| Formula | Space group | Method | Absorption cross section per unit volume of a small sphere in water from 400 to 700 nm [μm²/μm³] | Absorption cross section per unit volume of a small sphere in water from 700 to 1350 nm [μm²/μm³] |
|---|---|---|---|---|
| Ba4LaSn3O12 | Im-3m | DFT (r2SCAN) | 0.57 | 2.3 |
| tetragonal TiPd14Cu | P4/mmm | DFT (r2SCAN) | 14 | 2.9 |
| rhombohedral Y4IrAg3 | R-3m | DFT (r2SCAN) | 26 | 7.9 |
| monoclinic Y6As5F | C2/m | DFT (r2SCAN) | 11 | 14 |
| tetragonal LaY2Mg3 | P4/mmm | DFT (r2SCAN) | 20 | 5.7 |
| monoclinic MgAg6Ga2 | C2/m | DFT (r2SCAN) | 18 | 2.6 |
| orthorhombic RhGaGe2 | Cmcm | DFT (r2SCAN) | 9.5 | 3.4 |
| orthorhombic La3Pd4Si4 | Immm | DFT (r2SCAN) | 21 | 8.0 |
| monoclinic Ba3Rh2Hg2 | C2/m | DFT (r2SCAN) | 21 | 7.9 |
| Mg4CuAg3 | P4/mmm | DFT (r2SCAN) | 11 | 3.2 |
| tetragonal TaZnGa2 | P4/mmm | DFT (r2SCAN) | 17 | 5.1 |
| orthorhombic Co3Si | Pmmn | DFT (r2SCAN) | 16 | 4.0 |
| orthorhombic TiV2B | Cmcm | DFT (r2SCAN) | 11 | 4.1 |
| hexagonal ZrNiAs | P6_3/mmc | DFT (r2SCAN) | 12 | 4.9 |
| Mn2Rh4GaGe | R-3m | DFT (r2SCAN) | 14 | 5.2 |
| BaAg2Ga | R-3m | DFT (r2SCAN) | 36 | 4.9 |
| RhPt3Ge2 | Pmc21 | DFT (r2SCAN) | 13 | 4.4 |
| tetragonal Mg2Co5SiB2 | P4/mbm | DFT (r2SCAN) | 18 | 5.7 |
| rhombohedral AgIn3 | R-3m | DFT (r2SCAN) | 5.6 | 1.6 |
| tetragonal Gd2ThMg | P4/mmm | DFT (r2SCAN) | 15 | 4.2 |
| tetragonal Y2PdGa7 | P4mm | DFT (r2SCAN) | 11 | 3.4 |
| tetragonal Nb2VMo3 | P4/mmm | DFT (r2SCAN) | 11 | 3.8 |
| ZrMo4 | I4/m | DFT (r2SCAN) | 9.8 | 3.6 |
| hexagonal LuPdAl | P-62m | DFT (r2SCAN) | 20 | 6.4 |